Compound	Space group	System	Functional	Remark	Total magnetic moment per atom [Bohr magnetons per atom]	experimental value
RuI3	P-31m	-	BEEF-vdW	-	0.25	-
UIr2Ge2	I4/mmm	+1% biaxial strain in the (001) plane	HSEsol	not the ground state	0.42	-
Ti₂Nb₃CrN₆	P3m1, no. 156	-	DFT (PBEsol)	-	0.17	-
RuCo₄	I4/m, no. 87	-	DFT (PBEsol)	doubtful	0.72	-
CrNi3	Pmmm	+1% biaxial strain in the (001) plane	optB86b-vdW	-	0.00	-
Ba2CoOsO6	P4/mmm	P4/mmm order with 67% unlike pairs	MVS	-	0.62	-
Ta₄IrRhCo₂	Amm2, no. 38	keeping the Zr₄IrRhCo₂ lattice	r2SCAN meta-GGA	-	0.46	-
Fe₂C (diiron carbide)	I4/mcm, no. 140	at a pressure of 12 GPa	DFT-LDA	-	0.61	Fe2C (ε) at ambient pressure: saturation moment per atom 1.15 μB
FePdPt₂Ni₄	P4̄m2, no. 115	-	r2SCAN meta-GGA	-	0.93	-
CaRuCoO₆	P3̄1m, no. 162	keeping the SrRuCoO₆ lattice	DFT (PBEsol)	-	0.19	-
TaWCo₆	Pmm2, no. 25	(001) plane strained biaxially by -2%	HSE06 hybrid DFT	doubtful: the cells may be in different spin or electronic states, so their differences needn't come from the stated change	0.87	-
VCuO₂	P6₃/mmc, no. 194	keeping the ScCuO₂ lattice	AM05	-	0.50	-
Mn₄Fe₂GeSi	P4̄m2, no. 115	(001) plane strained biaxially by -3.6%	TM	doubtful	0.50	-
Fe7InCN	P4/nmm	-	SCAN+rVV10	-	1.66	-
CdMnSi	P4/nmm, no. 129	-	PBEsol+SOC	not the ground state	0.71	-
Mg₂Mn₂S₃Se	Cm, no. 8	[001] axis strained uniaxially by +3%	M06-2X	-	0.00	-
LuMn₆Se₈	Fm3̄m, no. 225	[111] axis strained uniaxially by -1%	HSE06 hybrid DFT	not the ground state	1.93	-
GdOCl (gadolinium oxide chloride)	P4/nmm, no. 129	-	r2SCAN meta-GGA	-	2.33	-
MnSn₂O₂Cl₂	C2/m, no. 12	parallel spin alignment	LDA+U	-	0.71	-
Na₃Mn₂BiO₆	C2, no. 5	(001) plane strained biaxially by +2.25%	DD-r2SCANH	-	0.00	-
FeCuSbAsSe₆	R3, no. 146	-	r2SCAN meta-GGA	-	0.17	-
NpSn₃	Pm3̄m, no. 221	-	DFT (PBEsol)	-	0.00	-
SrIrRhO₆	P312, no. 149	-	r2SCAN meta-GGA	-	0.23	-
BiTiF6	R-3	+1.5% uniaxial strain along [0001], other dimensions held	DFT (PBEsol)	-	0.12	-
RbNaNiO₂	C2/m, no. 12	-	r2SCAN meta-GGA	-	0.00	-
KMnBr₆	R3̄, no. 148	-	DFT (PBEsol)	-	0.39	-
Fe₂In₃	P3̄m1, no. 164	(0001) plane strained biaxially by +2%	r2SCAN meta-GGA	-	1.00	-
FeNi5	Cmmm	-	r2SCAN meta-GGA	-	1.08	-
BiVCl6	R-3	+2% uniaxial strain along [0001]	r2SCAN+SOC	-	0.25	-
MnIrZn₄	Immm, no. 71	-	HSE06 hybrid DFT	not the ground state	0.72	-
FeGe₂SeTe₂	Immm, no. 71	-	HSE06 hybrid DFT	not the ground state	0.67	-
ZrV2CrC4	R3m	-	DFT (PBEsol)	-	0.13	-